Calculated properties

compound; symmetry; functional; remark; result
Mo3S4SeTe; Cm; r2SCAN+D3(BJ); -; directionally averaged hole effective mass (harmonic mean) 0.914 mₑ
BiSeI; C2/m; r2SCAN+D4; -; directionally averaged hole effective mass (harmonic mean) 0.770 mₑ
Li2AgPSeS3; Cm; r2SCAN meta-GGA; -; "directionally averaged hole effective mass (harmonic mean) 1.063 mₑ; maximum zone-centre vibrational frequency of the computational cell 524.2 1/cm; mixing enthalpy with respect to I-42m Li2AgPS4 and I-42m Li2AgPSe4 2.348 meV/atom"
half-Heusler HfPtGe; F-43m; TASK; -; directionally averaged hole effective mass (harmonic mean) 0.285 mₑ
sodium silver thorium sulfide (Na2Ag2ThS4); C2/m; r2SCAN meta-GGA; -; directionally averaged hole effective mass (harmonic mean) 0.865 mₑ
potassium sodium vanadium oxide (KNa2VO4); I-42m; LDA+U; doubtful; directionally averaged hole effective mass (harmonic mean) 3.202 mₑ
RbH2SI; Pmma; PBEsol+SOC; -; directionally averaged hole effective mass (harmonic mean) 1.393 mₑ
HfTi2SiC4; P3m1; DFT (PBEsol); -; "directionally averaged hole effective mass (harmonic mean) 1.090 mₑ; modulus of rigidity (Hill average) 55.64 GPa; E_VRH 150.7 GPa; elastic stiffness coefficient c11 273.2 GPa; elastic stiffness coefficient c12 134.9 GPa"
Sn2TeS6; P-31m; r2SCAN+D3(BJ); -; directionally averaged hole effective mass (harmonic mean) 1.475 mₑ
Ba2SnGeO6; P21; r2SCAN+D3(BJ)-ATM; -; directionally averaged hole effective mass (harmonic mean) 3.584 mₑ
RbFeF6; R-3m; r2SCAN meta-GGA; -; "directionally averaged hole effective mass (harmonic mean) 4.263 mₑ; largest single-site spin moment (m_max) 2.407 Bohr magnetons"
Tl3SO4F; P-43m; DFT (PBEsol); -; directionally averaged hole effective mass (harmonic mean) 0.945 mₑ
barium magnesium hydride (BaMg2H6); P4/mmm; DFT (PBEsol); doubtful; directionally averaged hole effective mass (harmonic mean) 0.626 mₑ
AgCuCdGeS4; I-4; HSE06 hybrid DFT; -; directionally averaged hole effective mass (harmonic mean) 0.443 mₑ
CaB2S4; Cccm; r2SCAN meta-GGA; doubtful; directionally averaged hole effective mass (harmonic mean) 0.639 mₑ
RbIBr2; R-3m; DFT (PBEsol); -; "directionally averaged hole effective mass (harmonic mean) 1.875 mₑ; elastic stiffness coefficient c11 8.00 GPa; elastic stiffness coefficient c12 6.64 GPa; elastic stiffness coefficient c13 7.10 GPa; elastic stiffness coefficient c33 14.95 GPa"
Al2TaNbO8; Imm2; mBJ; -; directionally averaged hole effective mass (harmonic mean) 1.984 mₑ
Al7P4Sb3; R3m; BEEF-vdW; -; directionally averaged hole effective mass (harmonic mean) 0.293 mₑ
KRbH2F4; I422; DFT (PBEsol); doubtful; directionally averaged hole effective mass (harmonic mean) 4.889 mₑ
Lu3BiO4Br4; I4mm; HSE06+D3(BJ); -; "directionally averaged hole effective mass (harmonic mean) 1.026 mₑ; modulus of rigidity (Hill average) 31.63 GPa; E_VRH 77.17 GPa; maximum zone-centre vibrational frequency of the computational cell 632.8 1/cm; mixing enthalpy with respect to P4/nmm LuOBr and P4/nmm BiOBr 9.524 meV/atom; polycrystalline Poisson's ratio ν (Hill average) 0.220"
magnesium nitride (MgN6); Fddd; DFT (PBEsol); doubtful; directionally averaged hole effective mass (harmonic mean) 3.657 mₑ
Mg2CdHgZnTe5; Cm; r2SCAN meta-GGA; -; "directionally averaged hole effective mass (harmonic mean) 0.293 mₑ; modulus of rigidity (Hill average) 15.27 GPa; E_VRH 40.69 GPa; polycrystalline Poisson's ratio ν (Hill average) 0.333; longitudinal sound speed in the polycrystalline material 3.384 km s⁻¹"
beryllium cadmium zinc oxide (Be2CdZnO4); P3m1; GAM; -; "directionally averaged hole effective mass (harmonic mean) 0.973 mₑ; modulus of rigidity (Hill average) 37.76 GPa; E_VRH 102.9 GPa; elastic stiffness coefficient c11 150.2 GPa; elastic stiffness coefficient c12 96.89 GPa"
K5PS; P4/mmm; SOGGA; doubtful; directionally averaged hole effective mass (harmonic mean) 0.596 mₑ
La4S4TeSe; C2/m; r2SCAN meta-GGA; doubtful; directionally averaged hole effective mass (harmonic mean) 1.792 mₑ
aluminum niobium oxide (AlNbO4); F-43m; DFT (PBEsol); doubtful; directionally averaged hole effective mass (harmonic mean) 2.331 mₑ
half-Heusler VCoSn; F-43m; DFT (PBEsol); doubtful; directionally averaged hole effective mass (harmonic mean) 1.532 mₑ
beryllium magnesium sulfide (BeMg4S5); I-4m2; r2SCAN+rVV10; -; directionally averaged hole effective mass (harmonic mean) 0.823 mₑ
copper iridium sulfide (CuIrS2); P21/m; LDA+U; doubtful; directionally averaged hole effective mass (harmonic mean) 0.783 mₑ
Mg4AlNbO8; F-43m; r2SCAN meta-GGA; -; directionally averaged hole effective mass (harmonic mean) 1.814 mₑ
Sr2PdPtH8; C2/m; N12; -; directionally averaged hole effective mass (harmonic mean) 0.828 mₑ
rubidium lithium iodide (Rb4LiI5); R-3m; DFT (PBEsol); -; directionally averaged hole effective mass (harmonic mean) 4.735 mₑ